1. AlYO3 [P3m1]: BLYP (remark: doubtful: it relaxed to a cell whose proportions differ from the given one's by over 8%) electron band mass 0.43 m_e
2. Hf3ZrO8 [P-1]: revTPSS electron band mass 1.03 m_e
3. Ba2ZnH6 [I4/mmm]: WC electron band mass 0.40 m_e
4. Ge2ZrTiO8 [P2], +1.5% biaxial strain in the (001) plane: r2SCAN electron band mass 2.05 m_e
5. GaAl3O6 [R3], -1% uniaxial strain along [11-20]: PBEsol electron band mass 0.38 m_e
6. Pb3SnTi2O9 [Cmmm], at 4.5 GPa: r2SCAN (remark: doubtful) electron band mass 1.28 m_e
7. Hf4CoIr3Sb4 [P-43m], +3% uniaxial strain along [111], other dimensions held: r2SCAN electron band mass 1.76 m_e
8. Sn3GeSi2N8 [Pm], +1.6% biaxial strain in the (010) plane: PBE electron band mass 0.21 m_e
9. Ga5PAs2Sb2 [Cm]: mBJ electron band mass 0.07 m_e
10. Pb3As2O8 [C2]: PBE+U (remark: doubtful) electron band mass 1.00 m_e
11. Mg2GeSiN4 [Pc], +4.5% shear strain between [100] and [010]: GLLB-SC electron band mass 0.33 m_e
12. GeSiO4 [Cmmm], +1% uniaxial strain along [100]: GLLB-SC electron band mass 0.40 m_e